First-principles data

Calculations on the (010) surface of Ni2GeSi [Pmc21] (11.2 Å film) with PBEsol yield a density of states within about 0.2 eV of the Fermi energy of 0.496 states/eV per atom. With LDA, we obtain for TiMoC [I-4m2, tetragonal] a density of states within about 0.2 eV of the Fermi energy of 0.596 states/eV per atom. With PBE, we obtain for Ag(100) surface [C2/m, monoclinic] (5.9 Å slab) a density of states within about 0.2 eV of the Fermi energy of 0.395 states/eV per atom. Calculations on Ni3Al4(001) surface [C2/m, monoclinic] (9.1 Å slab) with PBE yield a density of states within about 0.2 eV of the Fermi energy of 0.557 states/eV per atom.